First-principles data

Crystal & Space group & Case & Method & Result \\
\hline
MgO3V & Cmcm & selenium atom occupying a magnesium lattice site (Se_Mg), on 1 of 8 sublattice sites & PBEsol+DMFT & largest lasting moment of a d shell in the paramagnet 1.016 μB; largest instantaneous moment of a d shell 1.617 μB \\
CoGaMnTi & F-43m & - & PBEsol+DMFT & largest lasting moment of a d shell in the paramagnet 1.851 μB; largest instantaneous moment of a d shell 2.544 μB \\
CrAu12Ag3 & P4/mmm & neutral Ag vacancy (site 1 of 2), 32-atom cell & PBEsol+DMFT & largest lasting moment of a d shell in the paramagnet 4.466 μB; largest instantaneous moment of a d shell 4.530 μB \\
barium cuprate & P4/mmm & neutral vacant barium site (Va_Ba), 32-atom host supercell & PBEsol+DMFT & largest lasting moment of a d shell in the paramagnet 0.231 μB; largest instantaneous moment of a d shell 0.803 μB \\
FeMn2Ni4Pt & Cmmm & - & PBEsol+DMFT & largest lasting moment of a d shell in the paramagnet 3.569 μB; largest instantaneous moment of a d shell 3.725 μB \\
Pd2NiAu & P4/mmm & (110) surface, 3.9 Å film & PBEsol+DMFT & largest lasting moment of a d shell in the paramagnet 0.939 μB; largest instantaneous moment of a d shell 1.048 μB \\
CFe2Ga2Y & P4/mmm & neutral carbon on the gallium site (C_Ga), 24-atom host supercell & PBEsol+DMFT & largest lasting moment of a d shell in the paramagnet 0.678 μB; largest instantaneous moment of a d shell 1.836 μB \\
MnTa2W & P4/mmm & - & PBEsol+DMFT & largest lasting moment of a d shell in the paramagnet 0.158 μB; largest instantaneous moment of a d shell 1.848 μB; mass enhancement of the quasiparticles 1.117 \\
(100) GeO6V2 surface & C2/m & 6.9-Å-thick slab & PBEsol+DMFT & largest lasting moment of a d shell in the paramagnet 0.832 μB; largest instantaneous moment of a d shell 1.592 μB; mass enhancement of the quasiparticles 2.570 \\
MoVPt2Se8 & P2 & neutral Se vacancy (site 2 of 4), 24-atom cell & PBEsol+DMFT & largest lasting moment of a d shell in the paramagnet 0.508 μB; largest instantaneous moment of a d shell 1.902 μB \\
chalcopyrite ZnGeAs2 & I-42d & Ni substituting for Zn, 1 in 8 & PBEsol+DMFT & largest lasting moment of a d shell in the paramagnet 0.019 μB; largest instantaneous moment of a d shell 0.590 μB \\
CaHf4S8 & R-3m & molybdenum atom occupying a hafnium lattice site (Mo_Hf) (site 1 of 2), on 1 of 8 sublattice sites & PBEsol+DMFT & largest lasting moment of a d shell in the paramagnet 1.435 μB; largest instantaneous moment of a d shell 2.173 μB \\
AgAl2Ti & P4/mmm & - & PBEsol+DMFT & largest lasting moment of a d shell in the paramagnet 0.221 μB; largest instantaneous moment of a d shell 1.630 μB \\
Co4Pt2TaTi & Pmm2 & neutral vacant cobalt site (Va_Co) (site 1 of 4), 32-atom host supercell & PBEsol+DMFT & largest lasting moment of a d shell in the paramagnet 0.660 μB; largest instantaneous moment of a d shell 1.598 μB \\
manganese aluminum & Pm-3m & antimony atom occupying an aluminum lattice site (Sb_Al), on 1 of 16 sublattice sites & PBEsol+DMFT & largest lasting moment of a d shell in the paramagnet 1.979 μB; largest instantaneous moment of a d shell 2.574 μB \\
YCo2P2 & P4/nmm & Zn substituting for Co (4-fold site), 1 in 16 & PBEsol+DMFT & largest lasting moment of a d shell in the paramagnet 0.338 μB; largest instantaneous moment of a d shell 1.420 μB \\